Calculated properties

regular Si-Si bonding site near the interface of Si(001) with SiO₂ (0.2 Å into the amorphous SiO2 from interface 2, total charge 0, reaction: Si-Si + NH3 → Si-NH2 + H-Si) was studied in r2SCAN (remark: one path at one site in one model; the bonds that change differ from those named; only H's modes are counted; not checked against measurements), where its zero-point energy of the transition state minus that of the reactant state, with hydrogen equals -0.190 eV, its zero-point vibrational energy (ZPVE) correction to the forward barrier height, deuterium case equals -0.134 eV, its ZPE(transition state) − ZPE(final state) for hydrogen equals -0.067 eV, its zero-point energy correction to the reverse barrier for deuterium equals -0.048 eV, its zero-point energy of the products minus that of the reactants, with hydrogen equals -0.122 eV and its ΔZPE of reaction for D equals -0.086 eV. a •N=Si2 center near the interface of Si₃N₄ on Si(001) (1.6 Å into the amorphous Si3N4 from interface 1, total charge 0, reaction: N-H → bare N + H on a nearby anion) was studied in r2SCAN (remark: one path at one site in one model; only H's modes are counted; not checked against measurements), where its zero-point energy of the transition state minus that of the reactant state, with hydrogen equals -0.143 eV, its zero-point vibrational energy (ZPVE) correction to the forward barrier height, deuterium case equals -0.101 eV, its ZPE(transition state) − ZPE(final state) for hydrogen equals -0.150 eV, its zero-point energy correction to the reverse barrier for deuterium equals -0.106 eV, its zero-point energy of the products minus that of the reactants, with hydrogen equals 0.006 eV and its ΔZPE of reaction for D equals 0.004 eV. Within r2SCAN, an N vacancy near the interface of Si₃N₄ on polar GaN surfaces (3.9 Å into the GaN from interface 1, the Ga face, (0001), of GaN against Si3N4, total charge +1, reaction: the N vacancy + H2 → 2 H on its cations) (remark: one path at one site in one model; only H's modes are counted; not checked against measurements) is found to have a zero-point energy of the transition state minus that of the reactant state, with hydrogen of -0.102 eV, a zero-point vibrational energy (ZPVE) correction to the forward barrier height, deuterium case of -0.072 eV, a ZPE(transition state) − ZPE(final state) for hydrogen of -0.026 eV, a zero-point energy correction to the reverse barrier for deuterium of -0.019 eV, a zero-point energy of the products minus that of the reactants, with hydrogen of -0.076 eV and a ΔZPE of reaction for D of -0.053 eV. an O vacancy near the interface of amorphous SiO2 on β-Ga2O3(-201) (1.0 Å into the β-Ga2O3 from interface 1, total charge 0, reaction: the O vacancy + H2 → 2 H on its cations) was studied in r2SCAN (remark: one path at one site in one model; only H's modes are counted; not checked against measurements), where its zero-point energy of the transition state minus that of the reactant state, with hydrogen equals -0.008 eV, its zero-point vibrational energy (ZPVE) correction to the forward barrier height, deuterium case equals -0.005 eV, its ZPE(transition state) − ZPE(final state) for hydrogen equals -0.057 eV, its zero-point energy correction to the reverse barrier for deuterium equals -0.040 eV, its zero-point energy of the products minus that of the reactants, with hydrogen equals 0.049 eV and its ΔZPE of reaction for D equals 0.035 eV. Within r2SCAN, an O vacancy near the interface of SiO₂ on polar GaN surfaces (0.7 Å into the amorphous SiO2 from interface 1, the Ga face, (0001), of GaN against SiO2, total charge 0, reaction: the O vacancy + H2 → 2 H on its cations) (remark: one path at one site in one model; only H's modes are counted; not checked against measurements) is found to have a zero-point energy of the transition state minus that of the reactant state, with hydrogen of -0.017 eV, a zero-point vibrational energy (ZPVE) correction to the forward barrier height, deuterium case of -0.012 eV, a ZPE(transition state) − ZPE(final state) for hydrogen of -0.048 eV, a zero-point energy correction to the reverse barrier for deuterium of -0.034 eV, a zero-point energy of the products minus that of the reactants, with hydrogen of 0.031 eV and a ΔZPE of reaction for D of 0.022 eV. regular O atom near the a-SiO₂/a-InGaZnO₄ interface (model 2) (4.2 Å into the amorphous InGaZnO4 from interface 1, total charge +1, reaction: O-H → H on another O, sought towards the channel's middle) was studied in r2SCAN (remark: one path at one site in one model; an end point may not be fully relaxed; more than one step, with one saddle converged; only H's modes are counted; not checked against measurements), where its zero-point energy of the transition state minus that of the reactant state, with hydrogen equals -0.150 eV, its zero-point vibrational energy (ZPVE) correction to the forward barrier height, deuterium case equals -0.106 eV, its ZPE(transition state) − ZPE(final state) for hydrogen equals -0.153 eV, its zero-point energy correction to the reverse barrier for deuterium equals -0.108 eV, its zero-point energy of the products minus that of the reactants, with hydrogen equals 0.003 eV and its ΔZPE of reaction for D equals 0.002 eV. Within r2SCAN, vacant N site near the junction of Si₂N₂O with the (001) surface of Si (0.4 Å into the amorphous Si2N2O from interface 1, total charge +2, reaction: H in the N vacancy → the vacancy + H on a nearby anion) (remark: one path at one site in one model; only H's modes are counted; not checked against measurements) is found to have a zero-point energy of the transition state minus that of the reactant state, with hydrogen of -0.084 eV, a zero-point vibrational energy (ZPVE) correction to the forward barrier height, deuterium case of -0.059 eV, a ZPE(transition state) − ZPE(final state) for hydrogen of -0.164 eV, a zero-point energy correction to the reverse barrier for deuterium of -0.116 eV, a zero-point energy of the products minus that of the reactants, with hydrogen of 0.081 eV and a ΔZPE of reaction for D of 0.057 eV. Within r2SCAN, near-interface regular Hf–O bond, a-HfO₂ on a-InGa₃Zn₂O₈ (1.7 Å into the amorphous HfO2 from interface 1, total charge 0, reaction: Hf-O + H2 → Hf-H + H-O) (remark: one path at one site in one model; only H's modes are counted; not checked against measurements) is found to have a zero-point energy of the transition state minus that of the reactant state, with hydrogen of -0.013 eV, a zero-point vibrational energy (ZPVE) correction to the forward barrier height, deuterium case of -0.009 eV, a ZPE(transition state) − ZPE(final state) for hydrogen of -0.138 eV, a zero-point energy correction to the reverse barrier for deuterium of -0.097 eV, a zero-point energy of the products minus that of the reactants, with hydrogen of 0.124 eV and a ΔZPE of reaction for D of 0.088 eV. the •Ge≡Ge3 defect near the GeO₂/Ge(001) interface (1.5 Å into the Ge from interface 2, total charge +1, reaction: Ge-H + H in a bond of the channel → bare Ge + H2) was studied in r2SCAN (remark: one path at one site in one model; the reactants have a lower arrangement; only H's modes are counted; not checked against measurements), where its zero-point energy of the transition state minus that of the reactant state, with hydrogen equals -0.063 eV, its zero-point vibrational energy (ZPVE) correction to the forward barrier height, deuterium case equals -0.045 eV, its ZPE(transition state) − ZPE(final state) for hydrogen equals -0.079 eV, its zero-point energy correction to the reverse barrier for deuterium equals -0.056 eV, its zero-point energy of the products minus that of the reactants, with hydrogen equals 0.016 eV and its ΔZPE of reaction for D equals 0.012 eV. an O vacancy near the interface of a-Al₂O₃ on In₂O₃(001) in the bixbyite (Ia-3) structure (5.1 Å into the amorphous Al2O3 from interface 2, total charge 0, reaction: the O vacancy + H2 → 2 H on its cations) was studied in r2SCAN (remark: one path at one site in one model; only H's modes are counted, with one too many at the saddle; not checked against measurements), where its zero-point energy of the transition state minus that of the reactant state, with hydrogen equals -0.150 eV, its zero-point vibrational energy (ZPVE) correction to the forward barrier height, deuterium case equals -0.106 eV, its ZPE(transition state) − ZPE(final state) for hydrogen equals -0.188 eV, its zero-point energy correction to the reverse barrier for deuterium equals -0.133 eV, its zero-point energy of the products minus that of the reactants, with hydrogen equals 0.038 eV and its ΔZPE of reaction for D equals 0.027 eV. Within r2SCAN, a •Si≡C_3 centre near the polar-face 4H-SiC/SiO₂ interface (0.8 Å into the 4H-SiC from interface 1, the Si face, (0001), of 4H-SiC against SiO2, total charge 0, reaction: Si• + HF → Si-F + H) (remark: one path at one site in one model; the released atom ends up bonded, not free; more than one step, with one saddle converged; only H's modes are counted; not checked against measurements) is found to have a zero-point energy of the transition state minus that of the reactant state, with hydrogen of -0.198 eV, a zero-point vibrational energy (ZPVE) correction to the forward barrier height, deuterium case of -0.140 eV, a ZPE(transition state) − ZPE(final state) for hydrogen of -0.134 eV, a zero-point energy correction to the reverse barrier for deuterium of -0.095 eV, a zero-point energy of the products minus that of the reactants, with hydrogen of -0.064 eV and a ΔZPE of reaction for D of -0.045 eV. Within r2SCAN, a Ga DB backed by three N atoms near the Al₀.₂₅Ga₀.₇₅N(0001)/Al₂O₃ interface (0.9 Å into the Al0.25Ga0.75N from interface 1, the Ga face, (0001), of Al0.25Ga0.75N against Al2O3, total charge 0, reaction: Ga-H + H2O → Ga-OH + H2) (remark: one path at one site in one model; the products have a lower arrangement; only H's modes are counted; not checked against measurements) is found to have a zero-point energy of the transition state minus that of the reactant state, with hydrogen of -0.170 eV, a zero-point vibrational energy (ZPVE) correction to the forward barrier height, deuterium case of -0.121 eV, a ZPE(transition state) − ZPE(final state) for hydrogen of -0.074 eV, a zero-point energy correction to the reverse barrier for deuterium of -0.053 eV, a zero-point energy of the products minus that of the reactants, with hydrogen of -0.096 eV and a ΔZPE of reaction for D of -0.068 eV. Within r2SCAN, a vacant O site near the interface of orthorhombic-phase Hf₀.₅Zr₀.₅O₂(100) on amorphous SiO₂ (0.3 Å into the orthorhombic Hf0.5Zr0.5O2 from interface 2, total charge +1, reaction: H in the O vacancy → the vacancy + H on a nearby anion) (remark: one path at one site in one model; only H's modes are counted; not checked against measurements) is found to have a zero-point energy of the transition state minus that of the reactant state, with hydrogen of -0.074 eV, a zero-point vibrational energy (ZPVE) correction to the forward barrier height, deuterium case of -0.052 eV, a ZPE(transition state) − ZPE(final state) for hydrogen of -0.160 eV, a zero-point energy correction to the reverse barrier for deuterium of -0.114 eV, a zero-point energy of the products minus that of the reactants, with hydrogen of 0.087 eV and a ΔZPE of reaction for D of 0.061 eV. V_O near the a-Al₂O₃/a-In₃GaZn₂O₈ interface (0.6 Å into the amorphous In3GaZn2O8 from interface 2, total charge +2, reaction: H in the O vacancy + H on a nearby anion → the vacancy + H2) was studied in r2SCAN (remark: one path at one site in one model; the end was held apart, and is no minimum; a doubtful saddle; no saddle lies above both ends; the reactants have a lower arrangement; only H's modes are counted; not checked against measurements), where its zero-point energy of the transition state minus that of the reactant state, with hydrogen equals -0.097 eV, its zero-point vibrational energy (ZPVE) correction to the forward barrier height, deuterium case equals -0.069 eV, its ZPE(transition state) − ZPE(final state) for hydrogen equals 0.000 eV, its zero-point energy correction to the reverse barrier for deuterium equals 0.000 eV, its zero-point energy of the products minus that of the reactants, with hydrogen equals -0.097 eV and its ΔZPE of reaction for D equals -0.069 eV. Within r2SCAN, a silicon dangling bond back-bonded to three nitrogen atoms near the interface of Si₃N₄ on polar Al₀.₂₅Ga₀.₇₅N faces (5.1 Å into the amorphous Si3N4 from interface 2, the N face, (000-1), of Al0.25Ga0.75N against Si3N4, total charge 0, reaction: Si-H + H′2 → Si-H′ + HH′) (remark: one path at one site in one model; the products have a lower arrangement; only H's modes are counted; not checked against measurements) is found to have a zero-point energy of the transition state minus that of the reactant state, with hydrogen of -0.016 eV, a zero-point vibrational energy (ZPVE) correction to the forward barrier height, deuterium case of -0.012 eV, a ZPE(transition state) − ZPE(final state) for hydrogen of -0.088 eV, a zero-point energy correction to the reverse barrier for deuterium of -0.062 eV, a zero-point energy of the products minus that of the reactants, with hydrogen of 0.072 eV and a ΔZPE of reaction for D of 0.051 eV. Within r2SCAN, a regular Zn-O bond near the interface of amorphous Al2O3 on amorphous InGa3Zn2O8 (1.6 Å into the amorphous InGa3Zn2O8 from interface 1, total charge 0, reaction: Zn-O + H2O → Zn-OH + H-O) (remark: one path at one site in one model; the bonds that change differ from those named; only H's modes are counted; not checked against measurements) is found to have a zero-point energy of the transition state minus that of the reactant state, with hydrogen of -0.109 eV, a zero-point vibrational energy (ZPVE) correction to the forward barrier height, deuterium case of -0.077 eV, a ZPE(transition state) − ZPE(final state) for hydrogen of -0.137 eV, a zero-point energy correction to the reverse barrier for deuterium of -0.097 eV, a zero-point energy of the products minus that of the reactants, with hydrogen of 0.028 eV and a ΔZPE of reaction for D of 0.020 eV. near-interface regular Ga–O bond, a-HfO₂ on a-InGaZnO₄ (1.4 Å into the amorphous InGaZnO4 from interface 1, total charge 0, reaction: among the atoms of Ga-O + H2, a step that breaks Ga-H, Ga-H and O-H and forms Ga-H, Ga-H and O-H) was studied in r2SCAN (remark: one path at one site in one model; a more direct path may be much lower; only H's modes are counted; not checked against measurements), where its zero-point energy of the transition state minus that of the reactant state, with hydrogen equals -0.087 eV, its zero-point vibrational energy (ZPVE) correction to the forward barrier height, deuterium case equals -0.061 eV, its ZPE(transition state) − ZPE(final state) for hydrogen equals -0.104 eV, its zero-point energy correction to the reverse barrier for deuterium equals -0.073 eV, its zero-point energy of the products minus that of the reactants, with hydrogen equals 0.017 eV and its ΔZPE of reaction for D equals 0.012 eV. Within r2SCAN, a regular Si-O bond near the interface of Si4O5N2 on Si(001) (0.7 Å into the Si from interface 1, total charge 0, reaction: Si-O + HF → Si-F + H-O) (remark: one path at one site in one model; only H's modes are counted, with one too many at the saddle; not checked against measurements) is found to have a zero-point energy of the transition state minus that of the reactant state, with hydrogen of -0.095 eV, a zero-point vibrational energy (ZPVE) correction to the forward barrier height, deuterium case of -0.067 eV, a ZPE(transition state) − ZPE(final state) for hydrogen of -0.116 eV, a zero-point energy correction to the reverse barrier for deuterium of -0.082 eV, a zero-point energy of the products minus that of the reactants, with hydrogen of 0.021 eV and a ΔZPE of reaction for D of 0.015 eV. a vacant O site near the interface of (001)-oriented monoclinic HfO₂ on amorphous SiO₂ (1.5 Å into the monoclinic HfO2 from interface 1, total charge 0, reaction: the O vacancy + H2 → 2 H on its cations) was studied in r2SCAN (remark: one path at one site in one model; the H2 is bound to the site; the start was held apart, and is no minimum; a doubtful saddle; no saddle lies above both ends; only H's modes are counted; not checked against measurements), where its zero-point energy of the transition state minus that of the reactant state, with hydrogen equals 0.000 eV, its zero-point vibrational energy (ZPVE) correction to the forward barrier height, deuterium case equals 0.000 eV, its ZPE(transition state) − ZPE(final state) for hydrogen equals 0.048 eV, its zero-point energy correction to the reverse barrier for deuterium equals 0.034 eV, its zero-point energy of the products minus that of the reactants, with hydrogen equals -0.048 eV and its ΔZPE of reaction for D equals -0.034 eV. Within r2SCAN, near-interface regular Zn–O bond, a-HfO₂ on a-InGaZn₄O₇ (0.2 Å into the amorphous HfO2 from interface 1, total charge 0, reaction: among the atoms of Zn-O + H2O, a step that breaks O-Hf and O-H and forms Ga-O, Zn-O, Zn-O, O-Hf and O-H) (remark: one path at one site in one model; a more direct path may be much lower; the products have a lower arrangement; only H's modes are counted; not checked against measurements) is found to have a zero-point energy of the transition state minus that of the reactant state, with hydrogen of -0.096 eV, a zero-point vibrational energy (ZPVE) correction to the forward barrier height, deuterium case of -0.068 eV, a ZPE(transition state) − ZPE(final state) for hydrogen of -0.138 eV, a zero-point energy correction to the reverse barrier for deuterium of -0.097 eV, a zero-point energy of the products minus that of the reactants, with hydrogen of 0.042 eV and a ΔZPE of reaction for D of 0.030 eV. host O atom near the interface of a-HfO₂ on a-In₂O₃ (0.3 Å into the amorphous In2O3 from interface 2, total charge +1, reaction: O-H → H on another O, sought towards the channel's middle) was studied in r2SCAN (remark: one path at one site in one model; only H's modes are counted; not checked against measurements), where its zero-point energy of the transition state minus that of the reactant state, with hydrogen equals -0.136 eV, its zero-point vibrational energy (ZPVE) correction to the forward barrier height, deuterium case equals -0.096 eV, its ZPE(transition state) − ZPE(final state) for hydrogen equals -0.137 eV, its zero-point energy correction to the reverse barrier for deuterium equals -0.097 eV, its zero-point energy of the products minus that of the reactants, with hydrogen equals 0.001 eV and its ΔZPE of reaction for D equals 0.001 eV. a regular O atom near the interface of amorphous Al2O3 on β-Ga2O3(-201) (5.4 Å into the amorphous Al2O3 from interface 2, total charge +1, reaction: O-H → H on another O, sought towards the channel's middle) was studied in r2SCAN (remark: one path at one site in one model; the reactants have a lower arrangement; the products have a lower arrangement; only H's modes are counted; not checked against measurements), where its zero-point energy of the transition state minus that of the reactant state, with hydrogen equals -0.132 eV, its zero-point vibrational energy (ZPVE) correction to the forward barrier height, deuterium case equals -0.093 eV, its ZPE(transition state) − ZPE(final state) for hydrogen equals -0.140 eV, its zero-point energy correction to the reverse barrier for deuterium equals -0.099 eV, its zero-point energy of the products minus that of the reactants, with hydrogen equals 0.008 eV and its ΔZPE of reaction for D equals 0.006 eV. A Si dangling bond (backed by two Si and one Ge, a centre of the Pb family) near the interface of SiO2 on Si0.75Ge0.25(001) strained to Si (0.9 Å into the Si0.75Ge0.25 from interface 1, total charge 0, reaction: Si• + NH3 → Si-NH2 + H) was studied in r2SCAN (remark: one path at one site in one model; the bonds that change differ from those named; the released atom ends up bonded, not free; may include a change elsewhere in the stack; the products have a lower arrangement; only H's modes are counted; not checked against measurements), where its zero-point energy of the transition state minus that of the reactant state, with hydrogen equals -0.214 eV, its zero-point vibrational energy (ZPVE) correction to the forward barrier height, deuterium case equals -0.151 eV, its ZPE(transition state) − ZPE(final state) for hydrogen equals -0.084 eV, its zero-point energy correction to the reverse barrier for deuterium equals -0.060 eV, its zero-point energy of the products minus that of the reactants, with hydrogen equals -0.130 eV and its ΔZPE of reaction for D equals -0.092 eV. an N vacancy near the h-BN/monolayer MoS₂ interface (1.8 Å into the h-BN from interface 1, total charge +2, reaction: H in the N vacancy → the vacancy + H on a nearby anion) was studied in r²SCAN+rVV10 (remark: one path at one site in one model; more than one step, with one saddle converged; only H's modes are counted; not checked against measurements), where its zero-point energy of the transition state minus that of the reactant state, with hydrogen equals -0.084 eV, its zero-point vibrational energy (ZPVE) correction to the forward barrier height, deuterium case equals -0.060 eV, its ZPE(transition state) − ZPE(final state) for hydrogen equals -0.189 eV, its zero-point energy correction to the reverse barrier for deuterium equals -0.134 eV, its zero-point energy of the products minus that of the reactants, with hydrogen equals 0.105 eV and its ΔZPE of reaction for D equals 0.074 eV.